DFT results

Formula, Method, Remark, Theoretical insulator band gap [eV]
a-Ca0.8Al0.2O1.1 on top of GaN, dielectric-dependent PBE0, a learned potential made the glass, 5.48
amorphous MgZrO3 on 4H-SiC, dielectric-dependent PBE0, a learned potential made the glass, 5.96